gas-phase proton-transfer reaction NbI5 + N2H4 → Nb(NH2NH)I4 + HI by r²SCAN-D4//ωB97X-D3(BJ) (remark: the same calculation in ωB97M-V missed its lab check on transition metals' reaction enthalpies) -> ΔH_rxn at 298 K -48.5 kJ mol⁻¹
gas-phase proton-transfer reaction CuCl + H2O2 → Cu(OOH) + HCl by PW6B95-D3(BJ)//ωB97X-D3(BJ) (remark: the same calculation in ωB97M-V missed its lab check on transition metals' reaction enthalpies) -> ΔH_rxn at 298 K 115.0 kJ mol⁻¹
insertion reaction Al(CH3)3 + SiH2 → Al(SiH2CH3)(CH3)2 in the gas phase by ωB97M-V//ωB97X-D3(BJ) -> ΔH_rxn at 298 K -208.1 kJ mol⁻¹, Δ_rG(100 °C, 1 bar) -158.1 kJ mol⁻¹, Δ_rG(200 °C, 1 bar) -144.3 kJ mol⁻¹, Δ_rG(300 °C, 1 bar) -130.5 kJ mol⁻¹, Δ_rG(400 °C, 1 bar) -116.9 kJ mol⁻¹
gas-phase reaction Rh(CH2CHCHCH2)Cp → RhCp + CH2CHCHCH2 by CCSD(T)//PBE0-D3(BJ) (remark: not checked against measurements) -> enthalpy of reaction at 298 K 351.6 kJ mol⁻¹
exchange reaction SiBr4(g) + BH3(g) → SiHBr3(g) + BH2Br(g) by ωB97M-V//ωB97X-D3(BJ) (remark: not checked against measurements) -> ΔH_rxn at 298 K -8.0 kJ mol⁻¹, Δ_rG(100 °C, 1 bar) -19.8 kJ mol⁻¹, Δ_rG(200 °C, 1 bar) -23.2 kJ mol⁻¹, Δ_rG(300 °C, 1 bar) -26.6 kJ mol⁻¹, Δ_rG(400 °C, 1 bar) -30.0 kJ mol⁻¹
vapor-phase conversion of W(CO)5 into WH(SiH3)(CO)5 via SiH4 oxidative addition by PW6B95-D3(BJ)//ωB97X-D3(BJ) (remark: the same calculation in ωB97M-V missed its lab check on transition metals' reaction enthalpies; the bond is only partly broken in the product) -> ΔH_rxn at 298 K -83.7 kJ mol⁻¹
homogeneous gas-phase silylation step RuOF4 + SiH4 → RuO(SiH3)F3 + HF by PW6B95-D3(BJ)//ωB97X-D3(BJ) (remark: not checked against measurements; a species has a lower, rearranged form) -> ΔH_rxn at 298 K -108.8 kJ mol⁻¹
exchange reaction RuCl2(CO)3(g) + Si2H6(g) → RuHCl(CO)3(g) + SiH3SiH2Cl(g) by ωB97M-V//ωB97X-D3(BJ) (remark: not checked against measurements) -> ΔH_rxn at 298 K -76.4 kJ mol⁻¹, Δ_rG(100 °C, 1 bar) -84.3 kJ mol⁻¹, Δ_rG(200 °C, 1 bar) -86.3 kJ mol⁻¹, Δ_rG(300 °C, 1 bar) -88.2 kJ mol⁻¹, Δ_rG(400 °C, 1 bar) -90.1 kJ mol⁻¹